Computed values

Ca2HfTaSb4 in P2/m / HSE06 / density of states within about 0.2 eV of the Fermi level: 0.373 states/eV per atom
CaPdNiP2 in I-4m2, +1.2% uniaxial strain along [001] / HSE06 / density of states within about 0.2 eV of the Fermi level: 0.320 states/eV per atom / energy relative to the unstrained cell: 1.240 meV/atom / uniaxial stress, positive in tension: 2.209 GPa
Mn3Co4Ge2 in P-3m1 / PBEsol / density of states within about 0.2 eV of the Fermi level: 0.519 states/eV per atom / spin polarisation near the Fermi level: 34.17 % / shear modulus (Hill average): 90.47 GPa / Young's modulus (Hill average): 236.7 GPa / elastic constant C11: 380.6 GPa / elastic constant C12: 149.9 GPa
Cu2GeTe3 in Imm2, +2% (010) biaxial strain, out-of-plane dimension fixed / r2SCAN / density of states within about 0.2 eV of the Fermi level: 0.184 states/eV per atom / energy relative to the unstrained cell: 8.374 meV/atom / mean in-plane stress, positive in tension: 2.367 GPa
Ba2Y2LiAg3 in I4mm / LDA / density of states within about 0.2 eV of the Fermi level: 0.831 states/eV per atom
BaHfAs2 in R-3m / PBEsol / density of states within about 0.2 eV of the Fermi level: 0.188 states/eV per atom / mean Fermi velocity: 5.885 10⁵ m/s
Au5Ag in Cmmm, [010] axis strained uniaxially by -0.5% / HSE06 / density of states within about 0.2 eV of the Fermi level: 0.227 states/eV per atom
ScZrRuCu in F-43m, lattice fixed to that of ScZrRuIr / sX-LDA / density of states within about 0.2 eV of the Fermi level: 0.514 states/eV per atom
RuNi2Cu in P-6m2, (11-20)-plane biaxial strain: +1% / MN12-L / density of states within about 0.2 eV of the Fermi level: 0.893 states/eV per atom / mean Fermi velocity: 3.812 10⁵ m/s
Ru4NiPdAl4 in Amm2, [001] axis strained uniaxially by -0.5% / rev-vdW-DF2 / density of states within about 0.2 eV of the Fermi level: 1.068 states/eV per atom
InGa4P4Sb in R3m, lattice fixed to that of InGa4As4Sb / LDA / density of states within about 0.2 eV of the Fermi level: 0.113 states/eV per atom
HfFeGa5 in P4/mmm / MS-B86bl / density of states within about 0.2 eV of the Fermi level: 0.377 states/eV per atom
Ti2TaNb3 in Cmmm / PBEsol / density of states within about 0.2 eV of the Fermi level: 1.758 states/eV per atom / shear modulus (Hill average): 28.28 GPa / Young's modulus (Hill average): 79.94 GPa / Poisson's ratio (Hill average): 0.414 / longitudinal speed of sound in a polycrystal: 4.624 km/s / transverse speed of sound in a polycrystal: 1.775 km/s
Hf2CrAuC in P4/mmm, under 4 GPa pressure / mBEEF / density of states within about 0.2 eV of the Fermi level: 0.524 states/eV per atom
IrNi in Pm-3m / LDA / density of states within about 0.2 eV of the Fermi level: 1.145 states/eV per atom / mean Fermi velocity: 4.106 10⁵ m/s
ZrTiZn in I4mm / WC / density of states within about 0.2 eV of the Fermi level: 1.126 states/eV per atom / mean Fermi velocity: 2.705 10⁵ m/s
IrRu7 in Fm-3m, on the lattice of IrPt7 / HSE03 / density of states within about 0.2 eV of the Fermi level: 0.992 states/eV per atom
RuPt2Al4 in R-3m / v2-sregTM / density of states within about 0.2 eV of the Fermi level: 0.266 states/eV per atom
MnIr2 in Cmmm / r2SCAN / density of states within about 0.2 eV of the Fermi level: 0.935 states/eV per atom / spin polarisation near the Fermi level: 55.04 % / largest spin moment on one atom: 3.458 μB
diamond cubic Sn, (001)-plane biaxial strain: +1.5% / WC / density of states within about 0.2 eV of the Fermi level: 0.094 states/eV per atom
La6LuScO2 in Fm-3m / r2SCAN / density of states within about 0.2 eV of the Fermi level: 0.786 states/eV per atom
MgLaAg2Al in I-4m2, on the lattice of MgLaCu2Al / r2SCAN / density of states within about 0.2 eV of the Fermi level: 0.770 states/eV per atom
NbZr2SiC4 in P3m1 / r2SCAN / density of states within about 0.2 eV of the Fermi level: 0.379 states/eV per atom
SrIrGe3 in I4mm, lattice fixed to that of SrNiGe3 / HSE06 / density of states within about 0.2 eV of the Fermi level: 0.271 states/eV per atom
Sc4ZrCu in P4/mmm / PBEsol / density of states within about 0.2 eV of the Fermi level: 1.280 states/eV per atom / shear modulus (Hill average): 36.65 GPa / Young's modulus (Hill average): 93.45 GPa / elastic constant C11: 123.8 GPa / elastic constant C12: 32.53 GPa / elastic constant C13: 51.84 GPa
Zr3Pt in Pm-3n / LDA (remark: doubtful: the average over energy may be far from the value at the Fermi level itself, and can even change the other way) / density of states within about 0.2 eV of the Fermi level: 1.109 states/eV per atom
WRu3Si4 in R3, strained +0.75% in shear between [11-20] and [1-100] / r2SCAN / density of states within about 0.2 eV of the Fermi level: 0.533 states/eV per atom / energy relative to the unstrained cell: 0.292 meV/atom / shear stress: 0.925 GPa
Ag3CuNi2Sn2 in Amm2 / rev-vdW-DF2 / density of states within about 0.2 eV of the Fermi level: 0.469 states/eV per atom
CuSiAsSe in R3m / HLE17 / density of states within about 0.2 eV of the Fermi level: 0.045 states/eV per atom
TiRuPt in P6_3/mmc / r2SCAN+rVV10 / density of states within about 0.2 eV of the Fermi level: 0.583 states/eV per atom
Y4NiCu3 in P4/mmm, lattice fixed to that of Sc4NiCu3 / optB86b-vdW / density of states within about 0.2 eV of the Fermi level: 0.629 states/eV per atom
cubic Laves phase TaCr2, (111)-plane biaxial strain: +0.75% / r2SCAN / density of states within about 0.2 eV of the Fermi level: 0.860 states/eV per atom / energy relative to the unstrained cell: 1.810 meV/atom / mean in-plane stress, positive in tension: 2.808 GPa